We ran DFT-HSE06 on Cs2SiF2Br2Cl2 (space group Fmmm, No. 69) and found that its volume is 31.5 Å³/atom.